## the gas-phase dissociative ionization e⁻ + Al(SiMe3)Cl2 → Al(SiMe3)Cl⁺ (rearranged) + Cl + 2 e⁻
CCSD(T)//ωB97X-D3(BJ) results
remark: not checked against measurements
thermochemical threshold energy at 0 K: 11.04 eV

## alpha-aluminum oxide (R-3c, no. 167), H interstitial neighboring the H interstitial (H_i–H_i), charge +2, C1 symmetry, local vibrational mode: the 3rd highest of 6, a bend or wag of H across its bond to O
DFT (r2SCAN) results
isotope shift of the harmonic wavenumber (D in place of H at both of the defect's H): -336.3 cm-1
harmonic H/D wavenumber ratio (D in place of H at both of the defect's H): 1.358
isotope shift of the harmonic wavenumber (¹⁸O in place of ¹⁶O at an O 0.99 Å from the defect's H): -2.1 cm-1

## the aqueous cleavage of the Si-N bond of Si(NH2)(OH)2-N(SiH3)2 (a cluster model of silicon nitride) by HF, 3 further explicit waters, etchant at 1 mol/L, associative path
PBE0-D3(BJ)/SMD//B3LYP-D4 results
remark: this method missed its lab check
Gibbs energy of the product complex relative to the separated reactants (25 °C): -63.1 kJ/mol

## BPSG with an atomic ratio B:P:Si = 3:2:14 (modeled as Si28B6P4O75), reaction P-O + H2O → P-OH + H-O of one molecule with one P-O bond, one typical site, d(P–O) = 1.56 Å, ∠P–O–Si = 147°, attacked P coordination 4 O, leaving O coordination 1 P + 1 Si
r2SCAN+rVV10 results
remark: the glass is a bond-switching model
calculated gap of the cell at Γ (before the molecule comes): 5.61 eV
calculated gap of the cell at Γ (with the molecule beside it, before it reacts): 5.61 eV
calculated gap of the cell at Γ (in the product): 5.61 eV

## (0001) surface of β-Si3N4 with 6.0 OH and 6.0 NH groups per square nanometre, Hf(NO3)4 adsorbed, supercell area of 1.50 nm²
r2SCAN+rVV10 results
remark: includes a surface proton's move; the slab has a lower form
shortest distance from the molecule's Hf to the surface's O: 2.00 Å
shortest distance from the molecule's O to the surface's H: 2.01 Å
elongation of the molecule's most stretched Hf-O bond on adsorption: 6 %
net Bader charge of the adsorbed molecule: -0.21 e

## gaseous GaCl2(NC4H8), name: dichloro(pyrrolidino)gallium
ωB97M-V//ωB97X-D3(BJ) results
change in the cation's energy on relaxing from the neutral's geometry: -0.59 eV

## single GeSe sheet adopting the SnS crystal structure, at +4% biaxial strain, in a form with the polar displacement turned along the zigzag axis, on the polar form's lattice
DFT (LDA) results
remark: not checked against measurements
energy relative to the polar form: 44.51 meV per 4-atom cell

## dissociative electron capture by gaseous HfCl2(NH2) to give HfCl(NH2) + Cl⁻
ωB97M-V//ωB97X-D3(BJ) results
remark: not checked against measurements; the spin-orbit correction may lower a closed shell slightly too much
thermochemical threshold energy at 0 K: 1.55 eV